## amorphous SiO2 with 4.1 OH per nm², etch step (*O)3Si(OH) + HF(g) + HF(g) → (*O)3SiF + HF(g) + H2O(g) (HF replacing OH, with a second HF as the proton's relay), at a site where one Si atom starts bonded to O at 1.59, O at 1.61, O at 1.64, O at 1.65 Å, 1.45 nm² cell
RPBE//r2SCAN+rVV10 results
remark: r2SCAN+rVV10 missed its lab check on barriers; one patch of a glass that a learned potential made; one site of one small amorphous model; the surface is metastable, as it has a lower form
intrinsic activation energy (relative to the adsorbed reactant): 1.50 eV
relative energy of the transition state, with the separated reactants as zero: 0.69 eV
ETS − E_products(ads): 1.11 eV
overall activation barrier including product desorption (maximum energy increase from any state to a subsequent one): 1.50 eV

## monoclinic hafnia in P2_1/c, complex of La at the Hf position and Ta at the Hf position (La_Hf–Ta_Hf), charge +1, spin 1/2, about C1 symmetry, nucleus: Hf with 7 O at 2.03 to 2.28 Å, 3.89 Å from the atom with the most spin
DD-PBE0 on HSE06 geometries results
remark: the isotropic part lacks core polarization
¹⁷⁷Hf isotropic hyperfine parameter a_iso: 2.66 MHz
¹⁷⁷Hf anisotropic hyperfine parameter b (A∥ = a + 2b): 2.91 MHz